{"compound": "Os", "space_group": "P63/mmc", "system": "freestanding 1.08-nm-thick (0001)-oriented thin film, 5 atomic planes, ordered array of 7.7 Cl adatoms per nm² on the upper surface", "method": "DFT-r2SCAN", "relaxed d_1,2 (top layer = 1) [Å]": 2.053, "relaxed d_2,3 (top layer = 1) [Å]": 2.193, "relaxed d_3,4 (top layer = 1) [Å]": 2.184}
{"compound": "TaP", "space_group": "I41md", "system": "freestanding 0.57-nm-thick (001)-oriented thin film, thickness: 4 atomic layers, termination: asymmetric (Ta on top), adsorbate: H (ordered, top side only), coverage: 9 atoms/nm²", "method": "DFT-r2SCAN", "remark": "the relaxation wasn't fully converged; magnetic here, unlike the bulk, perhaps spuriously", "relaxed d_1,2 (top layer = 1) [Å]": 0.927, "relaxed d_2,3 (top layer = 1) [Å]": 1.900, "relaxed d_3,4 (top layer = 1) [Å]": 0.980}
{"compound": "TiSi2", "space_group": "Fddd", "system": "free-standing 1.24 nm thick (010) film, with a the shortest axis and c the longest, 18 atomic layers, both faces Si-terminated and cut 0.72 Å above the next Ti layer, with 4.9 H atoms/nm² adsorbed in an ordered layer on the top face", "method": "DFT-r2SCAN", "relaxed d_1,2 (top layer = 1) [Å]": 0.655, "relaxed d_2,3 (top layer = 1) [Å]": 0.711, "relaxed d_3,4 (top layer = 1) [Å]": 0.532}